With GGA-PBEsol, we obtain for Mn2FeNi3 (Pmmm) an E_f of 0.05 eV atom⁻¹. Calculations on InYAl2N4 (P-42m) with PET-OMat-S (machine-learned potential) yield an E_f of -0.96 eV atom⁻¹. With PET-OMAD-S (machine-learned potential), we obtain for W4SiGe5 (Imm2, no. 44) an E_f of 0.84 eV atom⁻¹. Calculations on SnZnO2 (Pmm2, no. 25) with rev-vdW-DF2 yield an E_f of -1.28 eV atom⁻¹. With r2SCAN+rVV10, we obtain for TiZrN2 (P-6m2, no. 187) an E_f of -1.91 eV atom⁻¹. Calculations on Ca6AuAl (C2/m) with GGA-PBE yield an E_f of -0.20 eV atom⁻¹. With GGA-PBE, we obtain for Ba2AsTaO6 (P4/mmm, no. 123) (remark: doubtful: it includes the strain energy of another functional's geometry) an E_f of -2.49 eV atom⁻¹. Calculations on calcite-type VBO3 with r²SCAN yield an E_f of -2.67 eV atom⁻¹. Calculations on GaIn5As6 (P3m1, no. 156) with GGA-PBE yield an E_f of -0.24 eV atom⁻¹. Calculations on SnHfPb2O6 (P4/mmm, no. 123) with r²SCAN yield an E_f of -2.21 eV atom⁻¹. With PBE+U, we obtain for CoAg2SiO4 (Pc, no. 7) an E_f of -1.65 eV atom⁻¹. With rev-vdW-DF2, we obtain for NiPt3Se4 (R3m, no. 160) an E_f of -0.24 eV atom⁻¹. With PET-OMat-S (machine-learned potential), we obtain for Al4NPAs2 (P-42m, no. 111) an E_f of -0.55 eV atom⁻¹. Calculations on YAlPAs (R3m) with GGA-PBEsol yield an E_f of -0.65 eV atom⁻¹. Measurements on SiC (phase not stated) find a formation enthalpy of -65.3 kJ/mol (298 K, marked uncertain). Calculations on SiC (Pmm2, no. 25) with GGA-PBEsol (remark: doubtful: it includes the strain energy of another functional's geometry) yield an E_f of 0.46 eV atom⁻¹. With GGA-PBE, we obtain for NdRe2Fe10 (Immm) an E_f of 0.00 eV atom⁻¹.